DFT results

compound & case & method & remark & passivation reaction energy Er (products minus reactants) using Cl2 molecules as the reference, with the Fermi level halfway between the ZnO band edges [eV] & passivation reaction energy (negative if exothermic) from HCl, releasing 1/2 H2, Fermi level at mid-gap of ZnO [eV] \\
\hline
V_O+Cl near the a-Al2O3/ZnO(11-20) interface & depth in a-Al2O3 = 0.5 Å, relative to interface 1 & DFT-HSE06 & one site in one model; a lower structure may be missing; not checked against measurements & 0.58 & 1.56 \\